First-principles data

Within Meep, on r2SCAN, Bi4WO8Te (Pnc2) (gap: own, wavelength: 248, period: 100, width: 30, height: 150) is found to have a wire-grid extinction ratio at 248 nm of 41.1 dB and a wire-grid transmittance at 248 nm of 42 %.